When the ZnSe2O5(11-1) surface (C2/c) (O-terminated, with Se beneath, from the bulk band edges) is calculated with HSE06, the ionization energy is 7.0 eV.
When the zinc-blende Ge0.5Si0.5(110) surface (F-43m) (GeSi-terminated, with GeSi beneath, from the bulk band edges) is calculated with r²SCAN, the ionization energy is 5.0 eV.
When the Ag3PdF7(110) surface (Cm) (F-terminated, with Ag, F and F beneath, from the bulk band edges) is calculated with HSE06, the ionization energy is 7.3 eV.
We ran r²SCAN on the Cu3VTe3S(11-20) surface (R3m) (CuTe-terminated, with CuVTeS beneath, from the bulk band edges) and found that its ionization energy is 4.3 eV.
We ran r2SCAN+rVV10 on the C9H10CeNO12(100) surface (P-1) (H-terminated, with O (out of HO), H (out of HO) and 2 O beneath, from the bulk band edges) and found that its ionization energy is 4.2 eV.
When the fluorite-type BaF2(331) surface (F-terminated, with Ba beneath, from the bulk band edges) is calculated with HSE06, the ionization energy is 8.4 eV.
We ran r²SCAN on the Na3SbO3(310) surface (I-43m) (terminated by Na (out of NaO), with Na (out of NaO), O (out of NaO), O (out of NaO), half a layer of Na2O2, Sb (out of NaSb), Na (out of NaO), O (out of NaO) and Sb beneath, from the bulk band edges) and found that its ionization energy is 4.2 eV.
When the Cu2GaAlSe2S2(110) surface (C2) (Se-terminated, with Ga beneath, from the bulk band edges) is calculated with HSE06, the ionization energy is 6.0 eV.